[r2SCAN] ZrTiTa2Si4 [#25], on the lattice of ZrTiV2Si4: average nearest-neighbor distance = 2.522 angstrom, average distance from the Ta site to the atoms in its nearest-neighbour shell = 2.702 angstrom
[PBEsol] Co3Ni5Si3Ge [#6], +3.38% shear strain between [001] and [100]: average nearest-neighbor distance = 2.305 angstrom, shortest bond length from Ge to its first coordination sphere = 2.323 angstrom, largest Ge–ligand distance in the first coordination shell = 2.650 angstrom
[r2SCAN] BaSrTi2O6 [#123], +2.4% uniaxial strain along [100], other dimensions held: average nearest-neighbor distance = 2.148 angstrom, shortest bond length from Ba to its first coordination sphere = 2.795 angstrom, largest Ba–ligand distance in the first coordination shell = 2.862 angstrom
[PBEsol] LiTiV2O6 [#8], -2.4% biaxial strain in the (100) plane, other dimensions held: average nearest-neighbor distance = 1.922 angstrom, shortest bond length from Ti to its first coordination sphere = 1.865 angstrom, largest Ti–ligand distance in the first coordination shell = 2.071 angstrom
[PBEsol] In2SeS, 2D slab, +4% uniaxial strain in its plane, at right angles to a shortest lattice vector, other dimensions held: average nearest-neighbor distance = 2.569 angstrom, thickness excluding van der Waals radii = 5.322 angstrom, shortest bond length from Se to its first coordination sphere = 2.642 angstrom, largest Se–ligand distance in the first coordination shell = 2.668 angstrom
[PBE] AlSb, 2D slab: average nearest-neighbor distance = 2.574 angstrom, thickness excluding van der Waals radii = 0.000 angstrom, a-axis length = 4.458 angstrom, mean bond length between the Sb site and its 3 nearest neighbours = 2.574 angstrom
[PBE] Zn2HfSnO6 [R3], -1.5% uniaxial strain along [0001], other dimensions held: average nearest-neighbor distance = 2.014 angstrom, shortest bond length from Zn to its first coordination sphere = 1.994 angstrom, largest Zn–ligand distance in the first coordination shell = 2.012 angstrom
[PBE] Sn2SSe [#25], +2% biaxial strain in the (001) plane, other dimensions held: average nearest-neighbor distance = 2.858 angstrom, shortest bond length from Sn to its first coordination sphere = 2.778 angstrom, largest Sn–ligand distance in the first coordination shell = 3.304 angstrom
[PBEsol] Ti3Nb3SnSb [R3], on the lattice of Zr3Nb3SnSb: average nearest-neighbor distance = 2.766 angstrom, mean bond length between the Ti site and its 14 nearest neighbours = 3.149 angstrom
[r2SCAN] Si4GeSn3 [#8], -4.5% biaxial strain in the (001) plane, other dimensions held: average nearest-neighbor distance = 2.417 angstrom, shortest bond length from Sn to its first coordination sphere = 2.495 angstrom, largest Sn–ligand distance in the first coordination shell = 2.661 angstrom
[rev-vdW-DF2] Ge8S3Se4Te [Pm], +1.5% shear strain between [001] and [010]: average nearest-neighbor distance = 2.533 angstrom, shortest bond length from Ge to its first coordination sphere = 2.437 angstrom, largest Ge–ligand distance in the first coordination shell = 2.811 angstrom
[PBE] Li3Co4O4F3 [#139], +2% biaxial strain in the (001) plane, other dimensions held: average nearest-neighbor distance = 2.037 angstrom, shortest bond length from Co to its first coordination sphere = 2.048 angstrom, largest Co–ligand distance in the first coordination shell = 2.293 angstrom
[rev-vdW-DF2] α-PbO [#129], -1.5% biaxial strain in the (001) plane, other dimensions held: average nearest-neighbor distance = 2.326 angstrom, shortest bond length from O to its first coordination sphere = 2.326 angstrom, largest O–ligand distance in the first coordination shell = 2.326 angstrom
[PBEsol] Cr2S3 [#148], on the lattice of Cr2Se3: average nearest-neighbor distance = 2.399 angstrom, mean bond length between the S site and its 4 nearest neighbours = 2.433 angstrom
[LDA] Pt3PdGeSi3 [#6], +2% uniaxial strain along [100], other dimensions held: average nearest-neighbor distance = 2.432 angstrom, shortest bond length from Pt to its first coordination sphere = 2.407 angstrom, largest Pt–ligand distance in the first coordination shell = 3.006 angstrom
[PBE+D3(BJ)] BiSb3SeTe5 [#8], +2.4% biaxial strain in the (100) plane, other dimensions held: average nearest-neighbor distance = 3.000 angstrom, shortest bond length from Sb to its first coordination sphere = 2.831 angstrom, largest Sb–ligand distance in the first coordination shell = 3.245 angstrom
[LDA] Mo3Zr2N5 [#166], on the lattice of Hf3Zr2N5: average nearest-neighbor distance = 2.219 angstrom, mean bond length between the Mo site and its 6 nearest neighbours = 2.231 angstrom
[PBE] NiAl3 [#44], on the lattice of TiAl3: average nearest-neighbor distance = 2.547 angstrom, mean bond length between the Ni site and its 12 nearest neighbours = 2.803 angstrom
[PBE] dolomite-type CaB2SnO6, -1.5% biaxial strain in the (10-10) plane, other dimensions held: average nearest-neighbor distance = 1.548 angstrom, shortest bond length from Sn to its first coordination sphere = 2.072 angstrom, largest Sn–ligand distance in the first coordination shell = 2.085 angstrom
[PBEsol] GeTiO4 [#115], on the lattice of GeSnO4: average nearest-neighbor distance = 1.881 angstrom, mean bond length between the Ti site and its 4 nearest neighbours = 1.879 angstrom
[PBE+D3(BJ)] GeSSe [#10], on the lattice of SnSSe: average nearest-neighbor distance = 2.559 angstrom, mean bond length between the Ge site and its 6 nearest neighbours = 2.580 angstrom
[PBEsol] Sn3Ge6Si [#160], +1% biaxial strain in the (0001) plane, other dimensions held: average nearest-neighbor distance = 2.530 angstrom, shortest bond length from Si to its first coordination sphere = 2.411 angstrom, largest Si–ligand distance in the first coordination shell = 2.595 angstrom
[PBE] CaZnCl4, sheet: average nearest-neighbor distance = 2.545 angstrom, thickness excluding van der Waals radii = 2.816 angstrom, a-axis length = 3.860 angstrom, b-axis lattice constant = 6.668 angstrom, mean bond length between the Zn site and its 6 nearest neighbours = 2.535 angstrom
[PBEsol] GaBSb2 [P3m1], on the lattice of InBSb2: average nearest-neighbor distance = 2.461 angstrom, mean bond length between the Ga site and its 4 nearest neighbours = 2.667 angstrom
[rVV10] PbZnO2 [#51], on the lattice of SnZnO2: average nearest-neighbor distance = 2.088 angstrom, mean bond length between the Pb site and its 4 nearest neighbours = 2.349 angstrom
[PBE] PdAu2In3 [R3m], +1.5% biaxial strain in the (0001) plane, other dimensions held: average nearest-neighbor distance = 2.782 angstrom, shortest bond length from In to its first coordination sphere = 2.737 angstrom, largest In–ligand distance in the first coordination shell = 3.534 angstrom
[PBEsol] YAlO3 [#74], +2% biaxial strain in the (001) plane, other dimensions held: average nearest-neighbor distance = 1.979 angstrom, shortest bond length from Al to its first coordination sphere = 1.906 angstrom, largest Al–ligand distance in the first coordination shell = 1.954 angstrom
[PBEsol] LuTaS2Se2, 2D slab, +1% biaxial strain in its plane: average nearest-neighbor distance = 2.516 angstrom, thickness excluding van der Waals radii = 3.024 angstrom, shortest bond length from Se to its first coordination sphere = 2.569 angstrom, largest Se–ligand distance in the first coordination shell = 2.779 angstrom
[PBE+D3(BJ)] InSe [R3m], +1.5% biaxial strain in the (0001) plane, other dimensions held: average nearest-neighbor distance = 2.672 angstrom, shortest bond length from Se to its first coordination sphere = 2.672 angstrom, largest Se–ligand distance in the first coordination shell = 2.672 angstrom
[PBE+D3(BJ)] TaTiS3Te [#156], on the lattice of TaMoS3Te: average nearest-neighbor distance = 2.495 angstrom, mean bond length between the Ti site and its 6 nearest neighbours = 2.407 angstrom
[LDA] ScInAl2N4 [#156], on the lattice of ScGaAl2N4: average nearest-neighbor distance = 1.901 angstrom, mean bond length between the In site and its 4 nearest neighbours = 2.044 angstrom
[rev-vdW-DF2] W3MoSe7Te [#156], +3% uniaxial strain along [1-100], other dimensions held: average nearest-neighbor distance = 2.565 angstrom, shortest bond length from Se to its first coordination sphere = 2.546 angstrom, largest Se–ligand distance in the first coordination shell = 2.575 angstrom